Y$_5$NiPb$_3$ (P6$_3$/mcm)
functional: DFT-r2SCAN
Im ε$_{inter}$ at ħω = 0.5 eV: 49
Im ε$_{inter}$ at ħω = 0.75 eV: 37
Im ε$_{inter}$ at ħω = 1 eV: 22
Im ε$_{inter}$ at ħω = 1.25 eV: 19
Im ε$_{inter}$ at ħω = 1.5 eV: 18
Im ε$_{inter}$ at ħω = 2 eV: 15

Sr4CaTe5 (I4/mmm)
functional: r2SCAN+rVV10
pressure coefficient of the band gap dE_g/dP: -69.8 meV/GPa
calculated change in band gap per unit volumetric strain: 2.61 eV
calculated change in the smallest direct energy gap per unit volumetric strain: 2.53 eV
bulk modulus: 37.4 GPa

Ti5VPt2 (P-4m2)
functional: DFT-r2SCAN
Bader partial charge averaged over Ti sites: 1.00 e
Bader partial charge averaged over V sites: 0.39 e
Bader partial charge averaged over Pt sites: -2.69 e

ordered Sr$_{0.5}$Ca$_{0.5}$RhSi (P4mm)
functional: DFT-r2SCAN
Bader partial charge averaged over Sr sites: 1.25 e
Bader partial charge averaged over Ca sites: 1.29 e
Bader partial charge averaged over Rh sites: -1.04 e
Bader partial charge averaged over Si sites: -0.23 e

LiH2C5O4 (P-1)
functional: DFT-r2SCAN
electron effective mass m$_e$* at 13° to [1$\bar{1}$0]: 4.7 m_e
electron effective mass m$_e$* at 20° to [11$\bar{1}$]: 7.2 m_e
electron effective mass m$_e$* at 17° to [111]: 36 m_e

PrFeGe$_2$O$_7$ (P2$_1$/c)
functional: r2SCAN+U
volume per atom: 12.8 Å3/atom

Pd$_6$AgAu$_2$ (C2/m)
functional: DFT-r2SCAN
Pd–Pd nearest-neighbor distance: 2.78 Å
closest Pd–Au contact distance: 2.80 Å
closest Pd–Ag contact distance: 2.81 Å

KTlCdCl$_4$ (P2$_1$/m)
functional: r2SCAN+rVV10
K 3p orbital occupancy per atom: 6.0
occupied K 3p band center relative to the valence band maximum: -11.64 eV
Tl 6s orbital occupancy per atom: 2.0
occupied Tl 6s band center relative to the valence band maximum: -2.72 eV
Tl 6p orbital occupancy per atom: 0.7
Cd 4d orbital occupancy per atom: 10

C$_{24}$H$_{32}$Cl$_4$N$_8$O$_2$Pt (P$\bar{1}$)
functional: r2SCAN+rVV10
hole mass 8° off the c-axis: 34 m_e

La$_5$YCu$_6$ (Immm)
functional: DFT-r2SCAN
mean atoms-in-molecules (AIM) basin volume for La: 24.1 Å³
mean atoms-in-molecules (AIM) basin volume for Y: 17.0 Å³
mean atoms-in-molecules (AIM) basin volume for Cu: 24.4 Å³

Nb$_3$Ru$_4$In (R$\bar{3}$m)
functional: DFT-r2SCAN
d ln μ/d ln V of the magnetic moment μ: 10.5
bulk modulus: 213 GPa

C7H6F2 (P21/c)
functional: r2SCAN+rVV10
closest C–H contact distance: 1.08 Å
closest C–F contact distance: 1.38 Å
C–C nearest-neighbor distance: 1.39 Å